wurtzite-phase Al0.67Sc0.33N (0001) layer between two grounded Ti-terminated TiN (111) contacts, 8 cation planes thick, ordered alloy with zigzag chains of the rarer cation, rock-salt TiN strained to fit the film, abrupt single-domain model, with 1 N removed and 1 O added for each outermost cation at its top interface, polarized away from the top interface
functional: RPBE on r2SCAN+rVV10 geometries
remark: not checked against measurements; the electrode is strained by up to 5.6%
ΔΦBn (top interface, vs. stoichiometric interface): 0.30 eV

short-circuited Ru/wz-Al0.67Sc0.33N/Ru heterostructure with all layers (0001)-oriented, 8 cation planes thick, ordered alloy with zigzag chains of the rarer cation, hcp Ru strained to fit the film, abrupt single-domain model, with 1 N added for each outermost cation at its top interface, polarized toward the top interface
functional: LDA on r2SCAN+rVV10 geometries
remark: not checked against measurements
ΔΦBn (top interface, vs. stoichiometric interface): 0.22 eV